First-principles data

We ran r2SCAN meta-GGA on Pt5PdZr2 [No. 55] and found that its ratio of absorption cross-section to particle volume for a small sphere suspended in water at wavelengths of 400 to 700 nm is 6.4 μm²/μm³ and its ratio of absorption cross-section to particle volume for a small sphere suspended in water at wavelengths of 700 to 1350 nm is 1.4 μm²/μm³.
We ran r2SCAN meta-GGA on Mg3As2O8 [No. 64] and found that its energy above the convex hull is 6 meV/atom, its cohesive energy per atom is 4.81 eV atom⁻¹ and its calculated density is 4.18 g/cc.
When Ni2LaCaP2 [No. 164] is calculated with r2SCAN meta-GGA, the elastic stiffness constant C11 is 193 GPa, the elastic stiffness constant C12 is 80.1 GPa, the elastic stiffness constant C13 is 60.5 GPa, the elastic stiffness constant C33 is 137 GPa, the elastic stiffness constant C44 is 49.3 GPa and the elastic stiffness constant C14 is -8.9 GPa.
When CuGdRaSe3 [No. 63] is calculated with r2SCAN+rVV10, the hole eff. mass (a direction) is 0.44 m0, the mh* (∥ c) is 1.3 m0 and the hole effective mass along the b axis is 1.8 m0.